Computed values

Compound  Symmetry  System  Functional  Remark  Binding energy of the complex (positive if association is favoured) [eV]
cubic Mo  #229  complex of an interstitial C atom and a substitutional S_Mo defect, 108-site cell, 2.79 Å separation, no common host neighbours, C with 5 Mo neighbours  PBEsol on rescaled r2SCAN geometries  not checked against measurements; the interaction reaches far, so further shells and periodic images may matter; may not be converged with the k-mesh  -0.066